At the rev-vdW-DF2//r2SCAN+rVV10 level, the reaction O-[C6H15Si]* + Hf(NMe2)4 → O-Hf(NMe2)3* + [C6H15Si]NMe2 (Hf(NMe2)4 = tetrakis(dimethylamido)hafnium) at a full inhibitor layer of butyl(dimethylamino)dimethylsilane (bound by SiMe2(nBu)(NMe2) + H* → SiC6H15* + C2H7N; 2.1 per nm²), less one molecule per cell, on amorphous SiO2 with 4.1 OH per nm² (1.45 nm² cell) (remark: not checked against measurements; an unconfirmed saddle; one patch of a glass that a learned potential made; the slab has a lower form) shows a transition-state energy (relative to the separated reactants) of 1.07 eV and an activation barrier (from the adsorbed state) of 2.09 eV.
At the r2SCAN+rVV10 level, the reaction Ru(tmm)(CO)3 → Ru(tmm)(CO)2* + CO* (Ru(tmm)(CO)3 = tricarbonyl(trimethylenemethane)ruthenium) at a full inhibitor layer of acetylacetone (enol) (bound by Hacac → C5H7O2* + ½ H2; 3.4 per nm²) on TiN (100), bare (1.78 nm² supercell) (remark: not checked against measurements; from a constrained structure, not a true saddle) shows a transition-state energy (relative to the separated reactants) of 2.74 eV and a shift of the transition-state energy by the inhibitor (inhibited less uninhibited surface, each at its best site) of 3.51 eV.
According to rev-vdW-DF2//r2SCAN+rVV10, the reaction HfCp(NMe2)3 → Hf(C5H5)(NMe2)2* + NMe2* (HfCp(NMe2)3 = (cyclopentadienyl)tris(dimethylamido)hafnium) at a full inhibitor layer of pivalic acid (bound by tBuCOOH → C5H9O2* + ½ H2; 3.8 per nm²) on bare Ru(0001) surface (1.57 nm² supercell) (remark: not checked against measurements; from a constrained structure, not a true saddle; the inhibitors move aside, over an unknown barrier) has a transition-state energy (relative to the separated reactants) of 4.80 eV, an activation barrier (from the adsorbed state) of 5.35 eV and a shift of the transition-state energy by the inhibitor (inhibited less uninhibited surface, each at its best site) of 6.57 eV.
According to r2SCAN+rVV10, the reaction [CH3S]* + MoCl5 → Cl* + [CH3S]MoCl4 at a full inhibitor layer of methanethiol (bound by MeSH → CH3S* + ½ H2; 8.1 per nm²), less one molecule per cell, on bare W(110) surface (1.48 nm² supercell) (remark: not checked against measurements; from a constrained structure, not a true saddle; the products lie above the transition state; the reference layer relaxed to a lower form) has a transition-state energy (relative to the separated reactants) of -1.23 eV.
At the rev-vdW-DF2//r2SCAN+rVV10 level, the reaction O-H* + Hf(NMe2)4 → O-Hf(NMe2)3* + HNMe2 (Hf(NMe2)4 = tetrakis(dimethylamido)hafnium) at a full inhibitor layer of aniline (bound by aniline + OH* → C6H6N* + H2O; 4.5 per nm²), less one molecule per cell, on non-crystalline Al2O3 with 7.2 surface OH groups per square nanometer (1.11 nm² supercell) (remark: not checked against measurements; from a constrained structure, not a true saddle; one patch of a glass that a learned potential made; the slab has a lower form) shows a transition-state energy (relative to the separated reactants) of 4.05 eV and an activation barrier (from the adsorbed state) of 4.67 eV.
According to ωB97M-V//r2SCAN+rVV10, the reaction N-H* + APTES → N-Si(OEt)2(C3H8N)* + EtOH (APTES = (3-aminopropyl)triethoxysilane) on amorphous Si3N4 with 4.3 NH2 and 4.3 NH per nm² (1.16 nm² cell) (remark: r2SCAN+rVV10 missed its lab check on barriers; a higher saddle may lie on the way; its edge-sharing tetrahedra may be unusually reactive; one patch of a glass that a learned potential made; the slab has a lower form) has a transition-state energy (relative to the separated reactants) of 0.14 eV.
At the optB88-vdW//r2SCAN+rVV10 level, the reaction SiH2(NEt2)2 → SiH(NEt2)2* + H* (SiH2(NEt2)2 = bis(diethylamino)silane) at a full inhibitor layer of butanethiol (bound by BuSH → C4H9S* + ½ H2; 5.9 per nm²), less one molecule per cell, on bare Mo(110) surface (1.54 nm² supercell) (remark: not checked against measurements; from a constrained structure, not a true saddle) shows a transition-state energy (relative to the separated reactants) of 4.35 eV and an activation barrier (from the adsorbed state) of 5.12 eV.
At the optB88-vdW//r2SCAN+rVV10 level, the reaction HfCp(NMe2)3 → C11H22HfN3* + H* (by C-H scission; HfCp(NMe2)3 = (cyclopentadienyl)tris(dimethylamido)hafnium) at a full inhibitor layer of HCOOH (bound by HCOOH → CHO2* + ½ H2; 6.7 per nm²) on bare Cu(111) surface (1.48 nm² supercell) (remark: not checked against measurements; an unconfirmed saddle; the inhibitors move aside, over an unknown barrier) shows a transition-state energy (relative to the separated reactants) of -0.44 eV, an activation barrier (from the adsorbed state) of 0.71 eV and a shift of the transition-state energy by the inhibitor (inhibited less uninhibited surface, each at its best site) of 0.10 eV.